First-principles data

Crystal; Space group; System; experiment; Functional; Result
Sr₄NiPtCu₂P₄; Imm2, No. 44; +2% biaxial strain parallel to (001); -; r2SCAN; "a-axis lattice constant 4.115 Å; b lattice parameter 18.04 Å; lattice parameter c 6.917 Å; calculated density 5.532 g/cm^3; average nearest-neighbor distance ⟨dNN⟩ 2.588 Å; d_min(P–first shell) 2.208 Å"
Sc₃Se₂S₂; C2/m, No. 12; +1% biaxial strain parallel to (001); -; r2SCAN; "a-axis lattice constant 12.47 Å; b lattice parameter 3.760 Å; lattice parameter c 6.541 Å; calculated density 3.918 g/cm^3; average nearest-neighbor distance ⟨dNN⟩ 2.640 Å; d_min(S–first shell) 2.625 Å"
Mg₆NPBi₂; Fm3̄m, No. 225; -; -; HSE06; "a-axis lattice constant 9.263 Å; calculated density 5.088 g/cm^3; average nearest-neighbor distance ⟨dNN⟩ 2.397 Å"
Nb3Au; Pm-3n; -; a = 5.203 Å (A15, arc-melted, annealed in vacuum 1 week at 1400 C); r2SCAN; "a-axis lattice constant 5.217 Å; calculated density 11.12 g/cm^3; average nearest-neighbor distance ⟨dNN⟩ 2.686 Å; average nearest-neighbor distance around Nb (CN = 14) 3.032 Å"
AlSiP; Cm; -; -; r2SCAN; "a-axis lattice constant 6.689 Å; b lattice parameter 3.866 Å; lattice parameter c 9.531 Å; calculated density 2.319 g/cm^3; average nearest-neighbor distance ⟨dNN⟩ 2.338 Å; average nearest-neighbor distance around P (CN = 4) 2.362 Å"
SrMgZnGa₂; I4̄m2, No. 119; -; -; r2SCAN; "a-axis lattice constant 4.410 Å; lattice parameter c 11.26 Å; calculated density 4.804 g/cm^3; average nearest-neighbor distance ⟨dNN⟩ 2.763 Å"
ScInSe₂; P6₃/mmc, No. 194; +2% biaxial strain parallel to (0001); -; HSE06; "a-axis lattice constant 3.983 Å; lattice parameter c 15.27 Å; calculated density 5.029 g/cm^3; average nearest-neighbor distance ⟨dNN⟩ 2.874 Å; d_min(Sc–first shell) 2.741 Å; longest center-to-vertex distance in the Sc coordination polyhedron 2.741 Å"
RbGaGeBr₆; P312, No. 149; -; -; PBEsol; "a-axis lattice constant 6.918 Å; lattice parameter c 7.565 Å; calculated density 3.746 g/cm^3; average nearest-neighbor distance ⟨dNN⟩ 2.666 Å; average nearest-neighbor distance around Br (CN = 2) 2.662 Å"